Computed values

formula; symmetry; theory; lowest plasmon energy for the electric field along the most conductive direction or averaged over directions [eV]
NbSe2; Fd-3m, cubic; r2SCAN, for the best-conducting or the mean polarisation; 20.63
ZrRe; Pm-3m, cubic; r2SCAN+rVV10, for the best-conducting or the mean polarisation; 13.27